Simulation summary

| formula | system | functional | remark | Arrhenius activation energy for reaction from the adsorbed state (250 °C) [eV] | decadic logarithm of the rate coefficient in s⁻¹ for reaction out of the adsorbed state at 250 °C | base-10 logarithm of the reverse rate coefficient in s⁻¹ at 250 °C | log10 of the fraction of impinging molecules that react at 250 °C |
|---|---|---|---|---|---|---|---|
| methylated amorphous SiO2 with 2.8 × 10¹⁴ Si-CH3/cm² and 1.4 × 10¹⁴ OH/cm² (SiOCH model) | reaction O-H* + SiMe2(tBu)(NMe2) → O-SiMe2(tBu)* + HNMe2 (SiMe2(tBu)(NMe2) = (tert-butyl)(dimethylamino)dimethylsilane), 1.45 nm² cell, gas at 10 Pa | transition-state theory on rev-vdW-DF2//r2SCAN+rVV10 | this method missed its lab check on sticking probabilities; one patch of a glass that a learned potential made; the slab may have a lower form | 0.66 | 5.1 | -1.2 | -7.1 |